We ran optB88-vdW on Mo₂V (space group I4/mmm, #139) and found that its density of states N(E) averaged over approximately EF ± 0.2 eV is 0.571 states/eV per atom and its average vF is 6.511 10⁵ m/s.